Calculated properties

crystal & symmetry & case & theory & remark & result \\
\hline
amorphous In-Ga oxide (In:Ga = 2:1) & - & H on metal at an O vacancy holding one H (charge +1) & HSE06 on r²SCAN geometries & such values missed their lab check, which had only other elements; a learned potential made the glass; some sites include a lasting rearrangement of the glass & absolute ²H quadrupole coupling constant C_Q, averaged over 5 sites 0.057 MHz; minimum magnitude of the ²H quadrupolar coupling constant C_Q over 5 sites 0.037 MHz; magnitude of the ²H NQCC C_Q, highest of 5 sites 0.074 MHz; 1σ scatter of absolute ²H C_Q values over 5 sites 0.015 MHz \\
antipolar orthorhombic (Pbca) ZrO2 with Ca on 3.12% of the cation sites and compensating vacancies on 1.56% of the O sites & - & clamped to the polar phase's (001) plane at -1% biaxial strain, in its own lowest orientation, one quasi-random Zr31CaO63 cell & PBEsol & not checked against measurements & film energy relative to the polar orthorhombic phase (Pca2_1) film -14.0 meV per formula unit \\
α-quartz SiO2 & P3221 & P on O's site, net spin 1 μB at charge +4 and 0 μB at charge +3, in a metastable form at charge +3 & HSE06 & it has rearranged away from the named sites; one charge is never the lowest (negative U); a lower electronic state was found; an unsure charge correction & configuration coordinate displacement ΔQ for the +4/+3 transition 2.38 amu^½ Å; largest shift in atomic position between the relaxed +4 and +3 charge states 0.23 angstrom \\
a-InGaZnO₄ (low density, 5.53 g/cc) & - & O atom (neighbours Ga at 1.87 Å (which has 4 O), In at 2.15 Å (5 O), In at 2.19 Å (5 O); 2.86 Å from the defect) at an O vacancy (charge 0; the missing O was bonded to 3 In; nearest metals In at 1.8 Å, In at 2.3 Å, In at 2.3 Å, Ga at 3.6 Å and Zn at 3.6 Å), 1 eV broadening, energies calibrated against the measured ZnO peak & r²SCAN with half a core hole & not checked against measurements; a learned potential made the glass & O K-edge σ_abs at peak 1 of 2 0.93 Mb; O K-edge absorption cross section at the 2nd of 2 peaks 0.81 Mb \\
Y–Sc co-doped polar o-phase Hf₀.₅Zr₀.₅O₂ (Pca2_1) with Y on 6.25% and Sc on 6.25% of cation sites, compensated by vacancies on 3.12% of O sites & - & fully relaxed (zero stress), one Hf₁₄Zr₁₄Y₂Sc₂O₆₂ SQS realization, single ferroelectric domain, Voigt axes 1 ∥ long lattice vector and 3 ∥ P counted from fluorite & r²SCAN & not checked against measurements; the polar phase is strongly distorted & piezoelectric tensor element e31 4.32 C/m2; piezoelectric tensor element e32 -0.98 C/m2; piezoelectric tensor element e15 0.27 C/m2; piezoelectric tensor element e24 1.09 C/m2 \\
trigonal copper(I) phosphide & P3̄m1 & r2SCAN-optimized geometry & r²SCAN + Boltzmann transport with a constant mean free path & not checked against measurements; the lattice has imaginary phonons at 295 K in one or more functionals & transverse Lorentz-force magnetoresistance Δρ/ρ (mean over three axes, B × MFP = 100 T nm) 0.93 %; transverse Lorentz-force magnetoresistance Δρ/ρ (mean over three axes, B × MFP = 1000 T nm) 32 %; longitudinal orbital MR ratio [ρ(B) − ρ(0)]/ρ(0) at Bℓ = 100 T nm, three-axis mean 0.38 %; longitudinal orbital MR ratio [ρ(B) − ρ(0)]/ρ(0) at Bℓ = 1000 T nm, three-axis mean 13 % \\
a-C:H (36 at.% H, C₉₆H₅₄) & - & one N2 molecule, bottleneck site of one cell, centred 1.4 Å from the nearest atom of the original gas-free glass, encircled by 26 C ring atoms, nearest contact nitrogen to hydrogen at 1.69 Å & rev-vdW-DF2 on r²SCAN+rVV10 geometries & not checked against measurements; the glass is a bond-switching model; for the intact gas, which may also react with the glass & energy barrier for permeation from the gas phase to the highest saddle point on the most favourable path through the glass 2.32 eV; percolation barrier for diffusion through the glass, measured from the deepest site 2.60 eV \\
Si substituting for Mo at the metastable form of the coincidence interface of tetragonal MoSi2(110) with O-terminated α-quartz SiO2(0001) & - & 1 antisite/1.59 nm², 9:7 surface-cell match, twist angle 19°, strain in SiO₂ of 4.4% and 4% & PBEsol & not checked against measurements; an idealized interface, with no sites tried inside the SiO2; the partner has distorted; the clean interface may be only metastable & E_seg,min (from a substitutional site in bulk MoSi₂, negative if bound) -6.72 eV \\
hydrogen-terminated Si₀.₅Ge₀.₅ (100)-(2×1) with singly capped dimer atoms, modified by adding 1.6 × 10¹⁴ cm⁻² of HCl & - & recoil ejection of GeH2 from the surface, kick along the outward normal to the group GeH2 as a whole, which has 1 Ge-Ge and 1 Ge-Si bonds to the surface and whose Ge lies 1.82 Å below the highest atom, 1.22 nm² cell at 0 K, one trajectory after a recoil of 5.786 eV & r²SCAN molecular dynamics & - & GeH₂ displacement along the outward normal at t = 13.99 fs 0.53 angstrom; GeH₂ displacement along the outward normal at t = 29.39 fs 1.03 angstrom; GeH₂ displacement along the outward normal at t = 49.17 fs 1.54 angstrom; GeH₂ displacement along the outward normal at t = 76.61 fs 2.02 angstrom; GeH₂ displacement along the outward normal at t = 117.66 fs 2.52 angstrom; GeH₂ displacement along the outward normal at t = 166.52 fs 3.01 angstrom \\
bare Cu(100) & - & ordered monolayer of the thiol C2H6S (R-SH → RS* + ½ H2, R = ethyl), 4.51 molecules per nm², 2 per cell & r²SCAN+rVV10 on rev-vdW-DF2 geometries & this kind of calculation missed its lab check; without the metal adatoms that real thiolates bind; such changes were mostly too negative & work function difference (coated minus uncoated) -1.36 eV \\
H at the Σ9 (114)[1-10] symmetric tilt grain boundary in bcc Mo & - & most stable interstitial site, one solute atom per 0.84 nm² & r²SCAN & this method missed its lab check & ΔE_seg from a bulk Mo interstitial site (negative = attractive) -0.89 eV \\
polar orthorhombic Hf₀.₅Zr₀.₅O₂ (space group 29) with cation-site Be at 3.12% and compensating O vacancies on 1.56% of the O sublattice & - & (111)-oriented film, ε = +2% (biaxial), one Zr₁₆Hf₁₅BeO₆₃ special quasirandom structure, monodomain, x1 along the long cell axis, x3 along P referenced to fluorite & PBEsol & not checked against measurements & piezoelectric tensor element e33 -1.03 C/m2; piezoelectric tensor element e31 -1.61 C/m2; piezoelectric tensor element e32 -1.52 C/m2; piezoelectric tensor element e15 -0.10 C/m2; piezoelectric tensor element e24 0.95 C/m2 \\
InMe3 adsorbed on a free sheet of graphene & - & coverage 0.77 per nm², intact & r²SCAN+rVV10 & - & E_def,surf 0.00 eV; deformation energy of the adsorbate 0.02 eV; adsorbate-surface interaction energy E_int at the adsorbed geometry -0.59 eV; nonlocal vdW term of the adsorption energy -0.33 eV \\
free-standing (010) slab of monoclinic (P21/c) ZrO₂ with 6 cation layers & - & 2 HCl(ads) per side per cell, cell area 27 Å² & HSE06 on r²SCAN+rVV10 geometries & not checked against measurements; sensitive to the arrangement of H & magnitude of the vacuum-level step across the film 0.00 eV; IP − IP_bare (each from the bulk valence band edge and averaged over both faces) 0.43 eV \\
rhodium atom replacing molybdenum in a free-standing 2H-MoS₂ monolayer & - & - & r²SCAN+rVV10 with spin–orbit coupling & such values missed their lab check & ε(0/-) − Ev 1.35 eV; Ec − ε(0/-) 0.38 eV; ε(0/-1) vs. vacuum -4.77 eV \\
cubic perovskite BaNbO3 & Pm-3m & r2SCAN structure & HSE06 & - & ⟨vF⟩ 7.93 ×10⁵ m/s \\
orthorhombic Pd₂In & Pnma & geometry optimized at the r²SCAN level, axis convention b < a < c & HSE06 + Boltzmann transport with a constant relaxation time & the same calculation in r2SCAN missed its lab check on Hall coefficients for a constant mean free path; the mean Hall coefficient's sign depends on the scattering that is assumed; so anisotropic that a polycrystal's value can lie far from the mean & weak-field ordinary Hall coefficient at 295 K with the magnetic field along the a axis 0.860 ×10⁻¹⁰ m³/C; ordinary low-field Hall coefficient RH for B ∥ b at 295 K (negative for electrons) -1.39 ×10⁻¹⁰ m³/C; ordinary weak-field Hall coefficient at 295 K with the field along the c axis (negative for electron-like carriers) 1.33 ×10⁻¹⁰ m³/C; orientationally averaged weak-field ordinary Hall coefficient at 295 K 0.266 ×10⁻¹⁰ m³/C \\
wurtzite CoO(0001) with 5.7 bridging OH per nm² (a model of cobalt's native oxide) & - & bis(ethylcyclopentadienyl)ruthenium adsorbed on a full inhibitor layer of acetylacetone (enol) (bound by Hacac + OH* → C5H7O2* + H2O; 2.8 per nm²), 1.40 nm² cell & transition-state theory on optB88-vdW//r²SCAN+rVV10 & not checked against measurements; this method nearly closes the oxide's gap; with estimated vibrations & Arrhenius parameter Ea of molecular desorption at 250 °C 0.90 eV; log10(k_des/s⁻¹) for molecular desorption at 150 °C 7.5; log10(k_des/s⁻¹) for molecular desorption at 250 °C 9.6; log10(k_des/s⁻¹) for molecular desorption at 350 °C 10.9 \\
reaction Ir(hfac)(CO)2* + O* → Ir(CF3C(O)CC(CF3)O)(CO)2* + OH* on Ir(211) & - & hfac: hexafluoroacetylacetonate & RPBE//rev-vdW-DF2 & - & Ea relative to separately adsorbed reactants 2.06 eV \\
AlN(101̄0) with Al-OH and N-H surface groups, one on each top Al and N atom & - & reaction O-H* + MoO2Cl2 → O-MoO2Cl* + HCl (first ligand exchange), 0.93 nm² slab cell & HSE06-D3(BJ)//r²SCAN+rVV10 & r2SCAN+rVV10 missed its lab check on barriers & ΔE‡ (from the adsorbed state) 1.01 eV; ETS relative to separated reactants -0.72 eV; reverse barrier from the adsorbed products 0.19 eV; ΔE‡_overall, largest rise from any state to a subsequent one, desorption step included 1.12 eV \\
amorphous indium gallium zinc oxide with an atomic ratio of In:Ga:Zn = 2:1:2 & - & O atom (neighbours Zn at 1.93 Å (which has 5 O), Zn at 1.95 Å (4 O), Zn at 1.97 Å (4 O)), non-defective cell, melt-quench realization 4 & r²SCAN ΔSCF & not checked against measurements; a learned potential made the glass & O 1s core-level binding energy shift relative to the O average in the defect-free film 0.02 eV \\
gas-phase ion-pair formation e⁻ + SbH2Et → SbHEt⁺ + H⁻ + e⁻ & - & - & CCSD(T)//ωB97X-D3(BJ) & not checked against measurements & 0 K thermochemical limit for the reaction 9.82 eV \\
the gas-phase reaction ZnH(iPr) → ZnH + iPr & - & - & ωB97M(2)//PBE0-D3(BJ) & the same calculation in ωB97M-V missed its lab check & bond dissociation enthalpy (BDE) at 298 K 269.0 kJ/mol \\
CsCl-type NiAl Σ5(210)[001] STGB decorated with H interstitials & - & with 5.45 solute atoms per square nanometre & LAK + Landauer transport & the same calculation in r2SCAN missed its lab check on pure metals' clean boundaries; may not be converged & solute-induced increase in specific grain boundary resistance 0.132 fΩ m²; specific resistance (resistance × area) 0.983 fΩ m²; mean electron reflection probability 49.9 %; Landauer–Büttiker conductance per unit area 0.5078 ×10¹⁵ S/m² \\
reaction TiI4* + SiCl3* → TiI3* + SiCl3I* on Si-terminated C49-TiSi2(021) (axes a < c < b) & - & - & harmonic transition-state theory on optB88-vdW//rev-vdW-DF2 & the same calculation in rev-vdW-DF2 missed its lab check on barriers; close to its periodic image, so may depend on the cell's size; further bonds break past the saddle & log10 of the reverse rate constant in s⁻¹ at 300 °C, per site at unit coverages 11.4 \\
BuSH adsorbed on Si(100)-(2×1), with one H on each dimer atom & - & non-dissociative adsorption, θ = 0.85 nm⁻² & RPBE-D3//r²SCAN+rVV10 & not checked against measurements & adsorption energy, negative when adsorption is favourable -0.37 eV \\
a-Si₃N₄ surface bearing 4.3 NH₂ groups and 4.3 NH groups per nm² & - & reaction [C4H7O2]* + HfCl4 → Cl* + [C4H7O2]HfCl3 at a full inhibitor layer of butanoic acid (bound by nPrCOOH + NH2* → C4H7O2* + NH3; 4.3 per nm²), less one molecule per cell,, lateral cell area: 1.16 nm² & r²SCAN+rVV10 & an unconfirmed saddle; one patch of a glass that a learned potential made; the slab has a lower form & transition-state Bader charge of the reacting Si atom 3.11 e; transition-state Bader charge of the reacting O atom -1.32 e; transition-state Bader charge of the reacting Hf atom 2.53 e; transition-state Bader charge of the reacting Cl atom -0.65 e \\
CH₂NH₂* → CHNH₂* + H* on the Si-terminated Mo₃Si(110) surface & - & - & optB88-vdW//rev-vdW-DF2 & not checked against measurements & ΔrE for separately adsorbed species 0.55 eV \\
CH₂NH₂* dissociation to CHNH₂* + H* at the (101̄5) surface of ruthenium & - & - & optB88-vdW//rev-vdW-DF2 & the same calculation in rev-vdW-DF2 missed its lab check & energy barrier for the surface reaction from the adsorbed initial state 0.73 eV \\
amorphous indium gallium zinc oxide with an atomic ratio of In:Ga:Zn = 2:1:3 & - & Zn atom (bonded to 5 O; 2.26 Å from the defect) at interstitial H (charge +1; as a hydroxyl; nearest metals Zn at 2.3 Å, Zn at 2.4 Å, Ga at 2.5 Å, In at 2.9 Å and In at 2.9 Å) & r²SCAN & not checked against measurements; a learned potential made the glass; without the cell's charged background, about 0.2 eV higher per unit of positive charge; with the core hole its sign may differ & initial-state zinc 1s core-electron binding energy minus its mean value in the film without defects 0.03 eV; initial-state chemical shift of the Zn 1s XPS binding energy from the same atom's defect-free value -0.06 eV \\
cubic gallium arsenide & F4̄3m & one-dimensional strain normal to (100), laterally clamped & r²SCAN & - & deformation energy ΔE at 18% strain in tension 225.6 meV/atom; deformation energy ΔE at 21% strain in tension 296.7 meV/atom; deformation energy ΔE at 24% strain in tension 373.6 meV/atom; deformation energy ΔE at 27% strain in tension 455.1 meV/atom; deformation energy ΔE at 30% strain in tension 539.4 meV/atom; deformation energy ΔE at 33% strain in tension 625.2 meV/atom \\
amorphous Al2O3 with 7.2 OH per nm² & - & reaction [CH3S]* + MoO2Cl2 → Cl* + [CH3S]MoO2Cl at a full inhibitor layer of methanethiol (bound by MeSH + OH* → CH3S* + H2O; 4.5 per nm²), 1.11 nm² cell, gas at 10 Pa & transition-state theory on r²SCAN+rVV10 & not checked against measurements; an unconfirmed saddle; one patch of a glass that a learned potential made; the slab has a lower form; with estimated vibrations & log10(r_net / s⁻¹) per site at 250 °C, competing reactions neglected 1.4; log10(r_net / s⁻¹) per site at 400 °C, competing reactions neglected 1.0; log10(r_net / s⁻¹) per site at 550 °C, competing reactions neglected 0.8 \\